Computed values

| formula | symmetry | system | method | relative energy vs. the Cm ordering with 46% heteroatomic pairs [meV per atom] |
|---|---|---|---|---|
| Mg2CuInSe4 | P1 | P1 order with 54% unlike pairs | r2SCAN | 17.18 |
| triclinic Zn₃Hg₂Se₂STe₂ | P1, No. 1 | Cm order with 54% unlike pairs | PBEsol | 0.885 |